Simulation summary

## monoclinic KCuH$_2$(110) surface [C2/m], 16.6 Å film
HSE06 results
electron affinity: 1.21 eV

## monoclinic Bi$_4$Te$_3$SeS$_2$ [Cm]
Hartree-Fock results
calculated band gap: 5.21 eV

## hexagonal MgZn$_2$S$_3$ [P6$_3$mc]
HSE06 results
calculated widest gap near the Fermi level: 3.584 eV
calculated gap between filled and empty levels: 3.584 eV

## monoclinic Fe$_3$Co$_8$NiPd [Cm]
EAM (force field) results
shear modulus (Hill average): 50.01 GPa
Young's modulus (Hill average): 135.9 GPa
highest zone-centre vibration of the computed cell: 289.0 cm⁻¹
energy of mixing from Fe3Co8Ni2 and Fe3Co8Pd2 in the C2/m structure: 1.701 meV/atom
Poisson's ratio (Hill average): 0.359
longitudinal speed of sound in a polycrystal: 5.059 km/s

## LaYSc2Zn2In2 [P-4m2]
PBEsol+SOC results
remark: doubtful: it includes the strain energy of another functional's geometry
energy of mixing from YScZnIn and LaScZnIn in the P42/mmc structure: -2.977 meV/atom

## orthorhombic Mg$_5$Y$_3$ [Cmmm], Mg$_\text{i}^{0}$, 32-atom cell
PBEsol results
density of states within about 0.4 eV of the Fermi level: 0.800 states/eV per atom

## TiSn3S7Se [Pm], sheet, 1 layer
LDA results
remark: doubtful: it includes the strain energy of another functional's geometry
energy of formation: -0.67 eV/atom

## cubic V$_2$MoCr [Fm-3m], neutral antisite vanadium on the Cr sublattice, 32-atom cell, from the pure elements
MACE-MPA-0 (machine-learned potential) results
defect formation energy: 0.04 eV

## monoclinic ZrTiSi$_2$O$_8$ [Cm], Hf$_\text{Ti}$, 1 in 4
PET-OMat-S (machine-learned potential) results
substitution energy: -1.65 eV

## hexagonal pentacopper silicide(10-10) surface [P-62m], 7.6 Å film
HSE12s results
work function: 4.17 eV

## Ga2PSb [I-42d], (110) surface, 16.3 Å film
PBEsol results
surface energy: 0.70 J/m2

## monoclinic Mg$_7$AuC$_{12}$ [Cm], far pair
r2SCAN+rVV10 results
interaction energy of the pair (negative for attraction): -0.934 eV